First-principles data

According to HSE06, a substitutional Fe impurity at the Zr site in m-zirconium(IV) oxide (charge +1, spin 5/2, about C1 symmetry, nucleus: Zr with 7 O at 2.04 to 2.29 Å, 3.15 Å from the atom with the most spin) (remark: hardly checked against measurements for such a metal; the isotropic part is numerically unsure by about 3 MHz; the isotropic part lacks core polarization) has a ⁹¹Zr principal hyperfine coupling constant of smallest magnitude of -1.92 MHz, an intermediate-magnitude principal value of the ⁹¹Zr hyperfine tensor of -2.45 MHz and a zirconium-91 principal hyperfine coupling (largest in magnitude) of -3.75 MHz.